Computed values

Q: What does PBEsol give for LiNbF6 (C2/m)?
A: The formation energy is -3.16 eV per atom.

Task: estimate the PBEsol result for ordered Cd0.75Hg0.25Te (#25).
Answer: formation energy -0.32 eV per atom

Q: What does RPA@r2SCAN give for TaAlO4 (#216)?
A: The formation energy is -3.03 eV per atom.

Task: estimate the LAK result for Rb2PoI6 (#87).
Answer: formation energy -1.12 eV per atom

Q: What does r2SCAN-L give for BaKSb (#216)?
A: The formation energy is -0.93 eV per atom.

Q: What does r²SCAN give for Zn5SSe4 (R3m)?
A: The formation energy is -0.87 eV per atom.

Q: What does PET-OMat-S (machine-learned potential) give for ordered Ba0.5Ca1.5SnBi (#69)?
A: The formation energy is -0.60 eV per atom.

Q: What does PET-OMat-S (machine-learned potential) give for Cu3Co (#166)?
A: The formation energy is 0.07 eV per atom.

Task: estimate the PET-OMat-S (machine-learned potential) result for GaZn2Co6V3 (#71).
Answer: formation energy -0.20 eV per atom

Task: estimate the optB88-vdW result for La4Sb2S3 (#164).
Answer: formation energy -1.77 eV per atom

Q: What does HSE06 give for LiC2O2 (#12)?
A: The formation energy is -1.12 eV per atom.

Task: estimate the SCAN result for stannite Cu2CdSiTe4 (I-42m).
Answer: formation energy -0.19 eV per atom

Task: estimate the SevenNet-l3i5 (machine-learned potential) result for Zn2Cu3Sb (#164).
Answer: formation energy 0.02 eV per atom

Q: What does r2SCAN+rVV10 give for W2Ge (#164)?
A: The formation energy is 0.36 eV per atom.

Task: estimate the PET-OMAD-S+D3(BJ) (machine-learned potential) result for ScCsS2 (#194).
Answer: formation energy -1.95 eV per atom

Q: What does PBEsol give for KPN2 (#227) (remark: doubtful)?
A: The formation energy is -0.65 eV per atom.

Task: estimate the LDA result for Ni2InCa2 (#71).
Answer: formation energy -0.28 eV per atom

Task: estimate the PET-OMAD-S+D3(BJ) (machine-learned potential) result for TlBa2RbI6 (#146) (remark: doubtful: it relaxed to a cell whose proportions differ from the given one's by over 8%).
Answer: formation energy -1.72 eV per atom

Q: What does PBEsol give for Cu5Cr (#65) (remark: doubtful: it relaxed to a cell whose proportions differ from the given one's by over 8%)?
A: The formation energy is 0.18 eV per atom.

Task: estimate the SevenNet-0 (machine-learned potential) result for TiAl (Pmma).
Answer: formation energy -0.42 eV per atom
Experiment gives TiAl (δ) a formation enthalpy of -73.9 kJ/mol.

Task: estimate the MS2 result for CuAg2Pt (#65).
Answer: formation energy 0.05 eV per atom

Task: estimate the r²SCAN result for BAl3PSb3 (R3m).
Answer: formation energy 0.12 eV per atom

Q: What does HSE06 give for YCa2S3 (#164)?
A: The formation energy is -2.27 eV per atom.

Task: estimate the PBEsol result for SnNiAg2 (#123).
Answer: formation energy 0.03 eV per atom